Within DFT (LDA), triclinic C22H24S2 [P-1] (remark: doubtful) is found to have an electron effective mass m* of 4.77 m_0.

tetragonal Ni2W [I4/mmm] (on the lattice of NbNi2) was studied in DFT (LDA), where its DOS near EF (about ±0.2 eV) equals 0.653 states/eV per atom and its Fermi velocity averaged over the Fermi surface equals 1.759 10⁵ m/s.

tetragonal BiAlCa2O6 [I4/m] was studied in WC, where its calculated band-gap energy equals 1.44 eV.

Within vdW-DF-cx, rhombohedral Pt3Se4 [R-3m] (remark: doubtful: it includes the strain energy of another functional's geometry) is found to have a ΔEf of -0.23 eV per atom.

monoclinic MoSSe [Cm] was studied in PBEsol+DMFT, where its largest long-lived d-shell local moment in the paramagnetic state equals 0.025 Bohr magnetons and its largest instantaneous d-shell magnetic moment equals 1.746 Bohr magnetons.

Within DFT-PBEsol, tetragonal Co4VHf3 [P4/mmm] (+2% biaxial strain in the (001) plane, other dimensions held) is found to have a DOS near EF (about ±0.2 eV) of 0.958 states/eV per atom, a spin polarisation near the Fermi level of 21.99 %, a maximum local spin moment of 1.076 Bohr magnetons and a half-trace of the in-plane stress tensor (compression negative) of 7.097 GPa.

monoclinic vanadium tetraphosphide [C2/c] (+1.5% biaxial strain in the (100) plane) was studied in DFT-r2SCAN, where its volume equals 16.1 A^3/atom.

tetragonal CuNiZrSi2 [I-4m2] was studied in DFT-HSE06, where its bulk modulus B0 equals 170 GPa.

rhombohedral ZnAlInO4 [R3m] (on the lattice of InGaZnO4) was studied in DFT-PBEsol, where its ε(0) equals 10.9.

monoclinic Ga4Te2SeS [Pm] was studied in HSE06+D3, where its minimum first-shell distance around S equals 2.344 Å and its longest center-to-vertex distance in the S coordination polyhedron equals 2.401 Å.

Fe2Pt4SeS3 [Cm] was studied in r2SCAN+rVV10, where its DOS near EF (about ±0.2 eV) equals 0.532 states/eV per atom.

Measurements on Ti (hexagonal) find a band gap of 0 eV (a metal, no gap). Within AM05, cubic titanium [Pm-3n] is found to have a calculated band-gap energy of 0.00 eV.

Within PET-MAD-S 1.6 (machine-learned potential), orthorhombic Cd4CuIrBa2 [Amm2] is found to have a volume of 25.6 A^3/atom.

tetragonal BAl4N2P3 [I-4m2] was studied in DFT-r2SCAN, where its spectral reflectance at 589 nm equals 24.04 %, its index of refraction at 589 nm equals 2.894, its extinction coefficient at 589 nm equals 0.275, its index of refraction at 193 nm equals 2.584 and its extinction coefficient at 193 nm equals 2.453.

Within rev-vdW-DF2, SnTaVS6 [P-31c] is found to have a volume of 20.4 A^3/atom.

Within DFT-r2SCAN, tetragonal PtRh3Y4 [P4/mmm] (+2% biaxial strain in the (110) plane) is found to have a DOS near EF (about ±0.2 eV) of 0.489 states/eV per atom and a half-trace of the in-plane stress tensor (compression negative) of 3.464 GPa.

tetragonal Ga8CoLa2 [P4/mmm] (+2% uniaxial strain along [100]) was studied in DFT (LDA), where its DOS near EF (about ±0.4 eV) equals 0.441 states/eV per atom.

Within rev-vdW-DF2, rhombohedral Te2Se [R3m] (-2.4% biaxial strain in the (0001) plane) is found to have an energy difference ΔE with respect to the unstrained lattice of 8.319 meV atom⁻¹ and a half-trace of the in-plane stress tensor (compression negative) of -1.855 GPa.

Within GLLB-SC, hexagonal BiLiBa [P63/mmc] is found to have a reciprocal of the direction-averaged inverse hole effective mass of 0.201 m_0.

Within SevenNet-0 (machine-learned potential), tetragonal SnCs2H5F [I4mm] is found to have a bulk modulus B0 of 13 GPa.

ZrV2WN2 [P4mm] was studied in r2SCAN+SOC, where its calculated band-gap energy equals 0.00 eV.

Within LDA (VWN), tetragonal Ni2CoRu5 [I4/mmm] (at 4 GPa) is found to have a DOS near EF (about ±0.2 eV) of 1.224 states/eV per atom, a spin polarisation near the Fermi level of -7.16 % and a maximum local spin moment of 1.049 Bohr magnetons.

O [P41212] was studied in DFT (LDA), where its maximum local spin moment equals 1.000 Bohr magnetons and its relative energy vs. the C2/m polymorph equals 6.08 meV atom⁻¹.

Within DFT (LDA), orthorhombic Ni4Zr3Ge2Si2 [Immm] (+1% biaxial strain in the (010) plane) is found to have a DOS near EF (about ±0.4 eV) of 0.422 states/eV per atom.